Simulation summary

With BEEF-vdW on rev-vdW-DF2 geometries, we obtain for an ordered monolayer of the thiol C4H10S (R-SH → RS* + ½ H2, R = butyl) on clean RuAl(110) surface (3.19 molecules per nm², 2 per cell) (remark: this kind of calculation missed its lab check; r2SCAN+rVV10's magnetism here may be an artefact; such changes were mostly too negative) a work function shift relative to the uncoated surface of -1.05 eV.
With r2SCAN ΔSCF on r2SCAN+rVV10 geometries, we obtain for an I atom (bonded to Hf) of intact adsorbed HfI4 on bare anatase TiO2(101) (coverage 0.86 per nm²) (remark: its lab check passed, but had no case like this) an I 3d5/2 BE (vs. E_vac of the adsorbate-free surface, one-point calibration to experiment) of 623.68 eV.
With r²SCAN, we obtain for the B_Si–Ge_Si complex in alpha-quartz O2Si (net spin 1 μB at charge -2 and 0 μB at charge -3, in a metastable form at charge -2) (remark: it has rearranged away from the named sites; one charge is never the lowest (negative U); the pair isn't bound at some charges; an unsure charge correction; this method missed its lab check) a (-3/-2) CTL above the VBM of 4.33 eV and a (-3/-2) CTL below the CBM of 2.27 eV.
With r²SCAN, we obtain for H_i in a-In-Y-O (In:Y = 5:1) (charge -1, as a hydroxyl whose O is bonded to In at 2.20 Å, In at 2.23 Å, In at 2.40 Å, with the next O 1.98 Å from H) (remark: a learned potential made the glass; this method's wavenumbers just missed their lab check) a harmonic O–H bond-stretching wavenumber of 3410 cm-1, a length of the O–H bond of 0.981 Å and a net charge on H by Bader partitioning of 0.61 e.
Calculations on an O atom (bonded to 2 In, 1 Ga and 1 Zn; 3.36 Å from the defect) at an O vacancy holding one H (charge -1; as H on metal; the missing O was bonded to 2 Ga and 1 Zn; nearest metals Ga at 1.4 Å, Zn at 1.9 Å, Ga at 2.3 Å, Ga at 3.0 Å and Zn at 3.4 Å) in amorphous InGaZnO4 with r²SCAN (remark: such values missed their lab check; a learned potential made the glass; it may ionize in a larger cell; metals trap two of the electrons, and in HSE06 such forms are almost never as stable as charge +1) yield a ¹⁷O quadrupolar coupling constant C_Q of 2.58 MHz and an EFG asymmetry parameter η of 0.67.
Calculations on the first transition state in the aqueous cleavage of the Ga-As bond of Ga(OH)2(H2O)-AsH2 (a cluster model of GaAs) by acetic acid (3 further explicit waters, etchant at 1 mol/L, a path on which the metal first binds the new group; at this point: Ga-O forms and H transfer) with B3LYP-D4/C-PCM yield an internuclear distance of the scissile Ga–As bond to the leaving group of 2.429 Å, a magnitude of the unstable-mode frequency of 521 cm-1, a Ga···O distance for the bond being formed of 2.317 Å and an angle of the bond being formed to the leaving-group bond of 90 deg.
With rev-vdW-DF2, we obtain for an ordered monolayer of the silanetriol C6H8O3Si (O-H* + R-Si(OH)3 → O-Si(OH)2R* + H2O, R = phenyl) on hydroxylated (-111) surface of monoclinic ZrO2, with 4.5 bridging OH per square nanometre (remark: this kind of calculation missed its lab check; the silanes aren't cross-linked; at one density or more, includes a rearrangement of the surface; at one density or more, protons moved, so the layer isn't quite the equation's product) a surface density that minimises the energy per molecule, of the two values 2.25 and 4.51 of 2.25 molecules/nm².
Calculations on the Nb_Hf–Zr_Hf complex in baddeleyite-type HfO2 (charge -1, spin 1, about C1 symmetry, nucleus: Nb with 7 O at 2.11 to 2.28 Å, part of the defect and with the most spin) with r2SCAN on HSE06 geometries (remark: transition-metal guests' couplings missed their lab check; much of the isotropic part may be the PAW potential's error; the PAW potential put a test molecule's isotropic part far off; the orbital term is left out, and may be large; in a test radical the isotropic part was over 25% off the all-electron value) yield a ⁹³Nb Fermi contact hyperfine coupling a_iso of -248 MHz.
With rev-vdW-DF2, we obtain for Sn substituting for one Si atom at a depth of 2.3 Å in Mo/Si-terminated tetragonal MoSi2(110) a vertical offset of Sn above the highest atoms of the clean substrate of -2.20 Å, a shift of Sn from its lattice site of 0.08 Å, a Sn–Mo NN distance of 2.66 Å, a Sn–Si NN distance of 2.67 Å, an atoms-in-molecules (AIM) charge of tin of 0.20 e and a maximum host-atom displacement of 0.24 Å.
Calculations on the B_Al–Ga_Al complex in 2H-AlN (charge +1, spin 1/2, about C1 symmetry, nucleus: Al with 4 N at 1.87 to 1.90 Å, 1.9 Å from the atom with the most spin) with PBEsol on HSE06 geometries (remark: the isotropic part lacks core polarization) yield a ²⁷Al isotropic hyperfine coupling constant of -20.9 MHz and a ²⁷Al anisotropic hyperfine constant b (A∥ = a + 2b) of 1.14 MHz.
Calculations on splitting of CHCHCCHCHCHCCH* into co-products CHCCHCHCHCCH* and CH* on the (100) face of rhodium with RPBE//rev-vdW-DF2 (remark: not checked against measurements) yield a Δ_rE for separately adsorbed species of -0.52 eV.
With r²SCAN, we obtain for an O atom (bonded to 2 In and 2 Zn; 3.49 Å from the defect) at an O vacancy holding two H (charge +2; as one H on metal and a hydroxyl; the missing O was bonded to 2 In and 2 Zn; nearest metals Zn at 1.9 Å, In at 2.1 Å, Zn at 2.6 Å, In at 3.0 Å and In at 3.6 Å) in amorphous indium zinc oxide with an atomic In:Zn ratio of 1:1 (remark: not checked against measurements; a learned potential made the glass; without the cell's charged background, about 0.2 eV higher per unit of positive charge; with the core hole its sign may differ) an O 1s XPS binding energy shift (initial-state approximation) referenced to the mean of all O sites in the defect-free film of 0.02 eV and an initial-state O 1s core-level binding energy shift relative to the same atom in the defect-free structure of 0.01 eV.
Calculations on the Al_C–V_C complex in cubic diamond (C) (net spin 1 μB at charge -2 and 0 μB at charge -3) with r²SCAN (remark: an unsure charge correction; from an extrapolated curve; such values missed their lab check) yield a relaxation energy in charge state -2, from the equilibrium geometry of charge state -3 of 0.03 eV and a Huang–Rhys factor in charge state -2, starting from the geometry of charge state -3 of 0.31.
Calculations on the 2D heterojunction of monolayer SnSe2 and polar α-In2Se3-structured monolayer In2Te3 (2×2 on √3×√3 cells, rotated by 30°, the polar layer strained to fit, the polar layer's dipole away from SnSe2, which lies on its sixfold side) with HSE06 on r2SCAN+rVV10 geometries (remark: not checked against measurements) yield a valence band discontinuity (E_v of SnSe2 minus E_v of the polar layer) of -0.424 eV, a valence band edge E_v of SnSe2 referenced to the vacuum level beneath the polar layer of -5.541 eV, a conduction-band offset (CBO) of SnSe2 with respect to the polar layer of -0.154 eV and a conduction band minimum of SnSe2 relative to the vacuum level below the polar layer of -4.080 eV.
With r²SCAN, we obtain for cubic CTa (Fm-3m) (in tension along [110], other stresses relaxed) a stored elastic energy at 1% elongation of 1.8 meV atom⁻¹, a stored elastic energy at 2.5% elongation of 11.1 meV atom⁻¹, a stored elastic energy at 5% elongation of 41.9 meV atom⁻¹ and a stored elastic energy at 7.5% elongation of 88.7 meV atom⁻¹.
Calculations on the gas-phase reaction Al(CH3CH(CH2)CH3)2(Me-amd) → Al(CH3CH(CH2)CH2)(Me-amd) + CH3CH(CH3)CH3 (Me-amd: N,N'-dimethylacetamidinate) with PBE0-D3(BJ) (remark: the same calculation in ωB97M-V missed its lab check on main-group barriers) yield an entropy change on activation at 298 K and 1 bar, one step of -12 J/(mol K).
With PBEsol on HSE06 geometries, we obtain for In on Ga's site next to a vacancy of Ga in wurtzite GaN (P63mc) (charge -2, spin 1/2, about Cs symmetry, nucleus: Ga with 4 N at 1.94 to 1.95 Å, 4.4 Å from the atom with the most spin, mean of 2 alike) a ⁶⁹Ga quadrupole coupling constant of 2.76 MHz and a net unpaired spin inside the atomic Voronoi polyhedron of 0.001 electrons.
Calculations on H interstitial in amorphous In-Si-Zn-O (In:Si:Zn = 3:1:2) (mean over samples, Fermi level at the conduction band minimum, against ½H2) with r²SCAN (remark: a learned potential made the glass; the activation energy is too high, to judge by measurements on In-Ga-Zn oxides) yield a ΔE_f(min) + ΔE_m(long-range) for charge state +1 of 0.07 eV.
With HSE06, we obtain for As on Si's site next to vanadium (V, which isn't a vacancy) on Si's site in 4H-SiC (P63mc) (in its lowest form at each charge) (remark: not checked against measurements) a lowest of the three principal elastic dipole components, charge +1, Fermi level pinned to the VBM (positive = lattice dilation) of 2.9 eV, an intermediate principal value of the force dipole tensor (elastic dipole, positive for dilation of the crystal) in the +1 charge state, E_F at the valence band top of 9.7 eV and a largest principal value of the elastic dipole tensor in charge state +1 with the Fermi level at the VBM (positive for lattice expansion) of 11.6 eV.
With DD-RSH-CAM, we obtain for a W_Al center in cubic ordered Ga0.25Al0.75P (P-43m) (an ordered alloy) (remark: spin-orbit coupling matters here, and is left out; less sure for a partly filled d or f shell) a (0/+1) CTL above the VBM of 1.56 eV, a (0/+1) CTL below the CBM of 0.90 eV, a (-1/0) CTL above the VBM of 2.23 eV and a (-1/0) CTL below the CBM of 0.23 eV.
Calculations on tetragonal (P42/nmc) Hf0.5Zr0.5O2 with Sc on 9.38% of the cation sites and P on 9.38% of the cation sites (stress-free, one quasi-random Hf13Zr13Sc3P3O64 cell) with PBEsol (remark: the same calculation in r2SCAN+rVV10 missed its lab check; the tetragonal cell is distorted, and is tetragonal only on average; the cell is held, and may deform if free) yield a tr(ε^S)/3 (static, relative) of 34.5, a minimum principal static dielectric constant (clamped, constant strain) of 23.4, an intermediate principal static dielectric constant (strain-clamped) of 32.0 and a largest principal static dielectric constant at fixed strain of 48.1.
With BEEF-vdW on rescaled rev-vdW-DF2 geometries, we obtain for N out-diffusion at the Al/Ni-terminated NiAl(110) surface (the most weakly bound atom of an adsorbed layer of 10.0 N atoms/nm² (7 per cell), with the others left on the surface, from its most stable site up to 2.15 Å deep to that on the surface) (remark: not checked against measurements; the layer reconstructs the surface, and other reconstructions may be lower; not the effective barrier, as the route passes a lower minimum that would trap the atom) a transition-state energy relative to the initial state, excluding zero-point energy of 0.86 eV.
With r²SCAN, we obtain for an In atom (bonded to 5 O and 1 H; to 5 O without the defect; 1.90 Å from the defect) at an O vacancy holding one H (charge +1; as H on metal; the missing O was bonded to 4 In; nearest metals In at 1.9 Å, In at 2.2 Å, In at 2.2 Å, In at 2.7 Å and In at 3.4 Å) in amorphous In2O3 (remark: not checked against measurements; a learned potential made the glass; without the cell's charged background, about 0.2 eV higher per unit of positive charge; with the core hole its sign may differ) an In 1s XPS binding energy shift (initial-state approximation) referenced to the mean of all In sites in the defect-free film of 0.45 eV and an initial-state In 1s core-level binding energy shift relative to the same atom in the defect-free structure of 0.19 eV.
Calculations on the step CH3CH2OH* → CH2CH2OH* + H* on COD-precovered Ru(0001) (1.3 COD/nm²) (1.59 nm² cell, cod: 1,5-cyclooctadiene) with RPBE//rev-vdW-DF2 (remark: it binds differently on the clean surface; the clean surface's cell may differ in width) yield an E_TS(covered) − E_TS(clean), both relative to the gas phase of 0.27 eV.